Simulation summary

| formula | symmetry | theory | magnetic moment per atom [μ_B/atom] |
|---|---|---|---|
| monoclinic V<sub>5</sub>Se<sub>2</sub>S<sub>6</sub> | C2/m, monoclinic | DFT-r2SCAN | 0.7 |